rev-vdW-DF2 predicts that an ordered monolayer of the carboxylic acid C11H5F17O2 (R-COOH → RCOO* + H*, R = 1H,1H,2H,2H-perfluorodecyl, H* on a surface anion) on pristine GaN(10-10) (3.04 molecules per nm², 1 per cell) (remark: this kind of calculation missed its lab check) has a monolayer height, measured from the uncoated surface's highest atom to the molecules' highest atom with H omitted of 12.7 Å.
rev-vdW-DF2 gives an ordered monolayer of the alkyne C8H6 (R-C≡CH → RCC* + ½ H2, R = phenyl) on adsorbate-free Pt(111) surface (4.28 molecules per nm², 2 per cell) (remark: this kind of calculation missed its lab check) a monolayer height, measured from the uncoated surface's highest atom to the molecules' highest atom with H omitted of 5.9 Å.
rev-vdW-DF2 predicts that an ordered monolayer of the sulfonic acid C18H38O3S (R-SO3H → RSO3* + ½ H2, R = octadecyl) on adsorbate-free Al(111) surface (3.63 molecules per nm², 1 per cell) (remark: this kind of calculation missed its lab check) has a monolayer height, measured from the uncoated surface's highest atom to the molecules' highest atom with H omitted of 18.5 Å.
rev-vdW-DF2 predicts that an ordered monolayer of the phosphonic acid C10H6F17O3P (R-PO(OH)2 → RPO3H* + ½ H2, R = 1H,1H,2H,2H-perfluorodecyl) on adsorbate-free Pd(111) surface (3.05 molecules per nm², 1 per cell) (remark: this kind of calculation missed its lab check; r2SCAN+rVV10's magnetism here may be an artefact) has a monolayer height, measured from the uncoated surface's highest atom to the molecules' highest atom with H omitted of 13.4 Å.
rev-vdW-DF2 predicts that an ordered monolayer of the alcohol C8H18O (R-OH → RO* + ½ H2, R = octyl) on bare Au(111) (3.92 molecules per nm², 2 per cell) (remark: this kind of calculation missed its lab check; without the herringbone reconstruction) has a monolayer height, measured from the uncoated surface's highest atom to the molecules' highest atom with H omitted of 8.5 Å.
rev-vdW-DF2 predicts that an ordered monolayer of the silanetriol C10H7F17O3Si (O-H* + R-Si(OH)3 → O-Si(OH)2R* + H2O, R = 1H,1H,2H,2H-perfluorodecyl) on α-Al2O3(1-102) (hydroxylated, terminal OH 4.1/nm², bridging OH 4.1/nm²) (2.74 molecules per nm², 2 per cell) (remark: this kind of calculation missed its lab check; the silanes aren't cross-linked) has a monolayer height, measured from the uncoated surface's highest atom to the molecules' highest atom with H omitted of 11.7 Å.
rev-vdW-DF2 predicts that an ordered monolayer of the carboxylic acid C7H6O2 (R-COOH → RCOO* + H*, R = phenyl, H* on a surface anion) on bare rutile TiO2(110) (5.23 molecules per nm², 2 per cell) (remark: this kind of calculation missed its lab check; sensitive to the slab's thickness; not every molecule is bonded to the surface; protons moved, so the layer isn't quite the equation's product) has a monolayer height, measured from the uncoated surface's highest atom to the molecules' highest atom with H omitted of 6.4 Å.
rev-vdW-DF2 gives an ordered monolayer of the phosphonic acid C11H25O3P (R-PO(OH)2 → RPO3H* + ½ H2, R = undecyl) on adsorbate-free Rh(111) surface (3.22 molecules per nm², 1 per cell) (remark: this kind of calculation missed its lab check) a monolayer height, measured from the uncoated surface's highest atom to the molecules' highest atom with H omitted of 12.1 Å.
rev-vdW-DF2 predicts that an ordered monolayer of the carboxylic acid C7H6O2 (R-COOH → RCOO* + H*, R = phenyl, H* on a surface anion) on bare rutile GeO2(110) (2.8 molecules per nm², 1 per cell) (remark: this kind of calculation missed its lab check; sensitive to the slab's thickness) has a monolayer height, measured from the uncoated surface's highest atom to the molecules' highest atom with H omitted of 5.4 Å.